DFT results

* S diffusion along the Σ7 (21-30)[0001] symmetric tilt grain boundary in hcp Ru: DFT-PBEsol (remark: the same calculation in r2SCAN missed its lab check) energy difference between substitutional S and the most stable state of S there 0.00 eV, E(S_Ru + V_Ru pair) − E(most stable S state there) 0.82 eV, relative energy of the S interstitial or interstitialcy, referenced to the most stable S state there 0.24 eV
* S migration in bulk Rh: RPBE (remark: the same calculation in r2SCAN missed its lab check) energy difference between substitutional S and the most stable state of S there 0.00 eV, E(S_Rh + V_Rh pair) − E(most stable S state there) 1.11 eV, relative energy of the S interstitial or interstitialcy, referenced to the most stable S state there 0.73 eV
* S grain boundary diffusion along the Σ9 (114)[1-10] symmetric tilt boundary in fcc Ir: DFT (r2SCAN) (remark: this method missed its lab check) energy difference between substitutional S and the most stable state of S there 0.06 eV, E(S_Ir + V_Ir pair) − E(most stable S state there) 0.20 eV, relative energy of the S interstitial or interstitialcy, referenced to the most stable S state there 0.00 eV